{"compound": "BaCF", "space_group": "C2/m, No. 12", "method": "r2SCAN+rVV10", "remark": "doubtful: it includes the strain energy of another functional's geometry", "ΔHf [eV/atom]": -2.2}